DFT results

## Sn(SO3)2 in P2_1/c
r2SCAN shifted to the HSE06 gap results
refractive index at 589 nm (along c): 1.71
refractive index at 589 nm (along b): 1.79
refractive index at 589 nm (perpendicular to the bc plane): 1.82